Formula; Space group; Case; Functional; Remark; Result
gas-phase dissociative electron attachment e⁻ + Ta(NtBu)H3 → TaH3 + NtBu⁻; -; -; r²SCAN-D4//ωB97X-D3(BJ); not checked against measurements; minimum energy thermochemically required for the reaction at 0 K 6.20 eV
Cu₄BaAs₂; R-3m, no. 166; relaxed using the r2SCAN functional; HSE06 + Boltzmann transport with a constant relaxation time; the same calculation in r2SCAN missed its lab check on Hall coefficients for a constant mean free path; "ordinary R_H (B ∥ a, B → 0, 295 K) -15.6 ×10⁻¹⁰ m³/C; weak-field ordinary Hall constant at 295 K for a c-axis field (positive if hole-like) 18.9 ×10⁻¹⁰ m³/C; directionally averaged low-field Hall coefficient R_0 at T = 295 K -4.07 ×10⁻¹⁰ m³/C"